Simulation summary

r2SCAN molecular dynamics gives one impact of a neutral 25 eV Ar atom on monolayer of WS2 (incident along the normal, aimed at a point 0.1 Å from the middle of the widest gap between the top atoms, on a line that passes 1.73 Å from S at the top and 1.87 Å from S at the top, slab at 0 K, depths below the host's highest atom, negative above it) (remark: one trajectory, not a mean) a gain in potential energy (at 1.2 fs) of -0.02 eV, a gain in potential energy (at 7.1 fs) of 0.16 eV, a gain in potential energy (at 13.1 fs) of 1.22 eV, a gain in potential energy (at 19.3 fs) of 4.86 eV, a gain in potential energy (at 26.5 fs) of 11.30 eV and a gain in potential energy (at 39.7 fs) of 17.99 eV. r2SCAN molecular dynamics gives the recoil ejection of Si(CH3)3 from the surface of a-SiO2 with 2.1 OSi(CH3)3 and 2.1 OH per nm² (kick along the outward normal to the group Si(CH3)3 as a whole, which has 1 Si-O bond to the surface and whose Si lies 2.09 Å below the highest atom, 1.45 nm² cell at 0 K, one trajectory after a recoil of 11.59 eV) (remark: a learned potential made the glass) a gain in potential energy (at 10.3 fs) of 1.48 eV, a gain in potential energy (at 20.8 fs) of 2.92 eV, a gain in potential energy (at 31.3 fs) of 4.04 eV, a gain in potential energy (at 44.8 fs) of 5.29 eV, a gain in potential energy (at 61.3 fs) of 6.32 eV and a gain in potential energy (at 80.8 fs) of 7.20 eV. r2SCAN molecular dynamics gives one impact of a neutral 25 eV Cl atom on Si(100)-2×1 fully covered by F-Si-Si-F dimers (incident along the normal, on a line that passes 1.31 Å from Si 2.5 Å below the top and 0.63 Å from Si 3.9 Å below the top, slab at 0 K, depths below the host's highest atom, negative above it) (remark: one trajectory, not a mean) a gain in potential energy (at 0.8 fs) of -0.12 eV, a gain in potential energy (at 6.2 fs) of -0.07 eV, a gain in potential energy (at 11.6 fs) of 0.12 eV, a gain in potential energy (at 17 fs) of 0.36 eV, a gain in potential energy (at 22.4 fs) of 0.35 eV and a gain in potential energy (at 27.9 fs) of -0.38 eV. r2SCAN molecular dynamics predicts that the recoil ejection of Hf from the surface of Cl-modified hydroxylated m-HfO2(-111) (2.3 terminal + 2.3 bridging OH/nm², 3.1 OH/nm² replaced by Cl) (kick along the outward normal to the Hf atom, which has 5 Hf-O and 2 Hf-Cl bonds to the surface and lies 1.83 Å below the highest atom, 1.31 nm² cell at 0 K, one trajectory after a recoil of 20.13 eV) has a gain in potential energy (at 11.8 fs) of 1.92 eV, a gain in potential energy (at 23.8 fs) of 4.74 eV, a gain in potential energy (at 37.3 fs) of 6.84 eV, a gain in potential energy (at 53.8 fs) of 9.70 eV, a gain in potential energy (at 74.8 fs) of 11.89 eV and a gain in potential energy (at 104.8 fs) of 12.06 eV.